According to PBEsol, Pd2CoNi (P-6m2) (on the lattice of Fe2CoNi) (remark: doubtful) has a DOS near EF (about ±0.2 eV) of 1.095 states/eV per atom and an electron spin polarization in an energy window around EF of -65.94 %.
According to CHGNet 0.3.0+D3(BJ) (machine-learned potential), perovskite BaZrS3 (Pnma) (+3% biaxial strain in the (010) plane) has a strain energy of 13.01 meV atom⁻¹ and a mean in-plane normal stress in the tension-positive convention of 2.697 GPa.
According to PBEsol, Hf6CN3 (Pm) has a V/N of 13.8 Å3/atom.
According to PET-MAD-S 1.6 (machine-learned potential), GeCuPF (P4/mmm) has a formation energy per atom of -0.58 eV/atom.
According to PET-OMat-S (machine-learned potential), Mg3Ag2S4 (P-43m) has an aggregate compressional wave velocity VP of 4.543 km/s, a vt (polycrystal) of 2.083 km/s and an elastic Debye temperature θD of 246.8 K.
At the PBE level, ZnGeN2 (P21/c) shows a shortest interatomic distance involving Zn of 2.002 angstrom.
At the mBJ level, Ga2AlPAs2 (Imm2) ((001)-plane biaxial strain: +1%) shows an orientationally averaged effective hole mass (harmonic average) of 0.248 m_e.
At the WC level, TiWSi4 (Amm2) shows a DOS near EF (about ±0.2 eV) of 0.527 states/eV per atom.
At the PBEsol level, TaSi4C5 (R3m) shows a formation energy per atom of -0.08 eV/atom.
At the PET-MAD-S 1.6 (machine-learned potential) level, ScInN2 (C2/m) shows a V/N of 12.0 Å3/atom.
According to PBEsol, Ni4GeSi3 (Pm) ([001]–[100] shear strain: +2.4%) has an average distance from each atom to its closest neighbor of 2.279 angstrom, a minimum first-shell distance around Ni of 2.248 angstrom and a maximum first-shell Ni–neighbour separation r_max of 2.742 angstrom.
At the PET-OMat-S (machine-learned potential) level, MgPt2In3 (R3m) shows a Voigt–Reuss–Hill shear modulus of 20.01 GPa, an isotropic Young's modulus in the Voigt–Reuss–Hill (VRH) scheme of 55.62 GPa, an elastic tensor component C11 of 111.9 GPa, an elastic tensor component C12 of 70.71 GPa, an elastic tensor component C13 of 70.15 GPa and an elastic tensor component C33 of 111.0 GPa.